Computed values

[DFT-r2SCAN] amorphous InGaZnO4 with a low mass density of 5.53 g cm⁻³, In atom (bonded to 5 O; to 6 O without the defect; 2.61 Å from the defect) at an O vacancy (charge 0; the missing O was bonded to 2 In, 1 Ga and 1 Zn; nearest metals Zn at 1.5 Å, Ga at 1.6 Å, In at 2.3 Å, In at 2.6 Å and Zn at 3.8 Å) (remark: not checked against measurements; a learned potential made the glass; with the core hole its sign may differ): initial-state In 1s binding-energy shift (relative to its element's mean in the defect-free film) = -0.10 eV, initial-state In 1s binding-energy shift (relative to the same atom without the defect) = 0.13 eV
[DFT-HSE06] Cl_i in a-In-Ga-O (In:Ga = 1:2), Fermi level at the conduction band minimum, against ½Cl2 (remark: a learned potential made the glass; not checked against measurements): standard deviation over sites of the formation energy (charge -1) = 0.16 eV